Computed values

| formula | functional | remark | formation energy relative to CH₄(g), NH₃(g) and H₂(g) [eV] |
|---|---|---|---|
| CH₃N(CH₃)CH₂CN(CH₂)CH₃ adsorbate on NiSi₂(111), Si-terminated | r2SCAN+rVV10//rev-vdW-DF2 | the same calculation in rev-vdW-DF2 missed its lab check | 5.87 |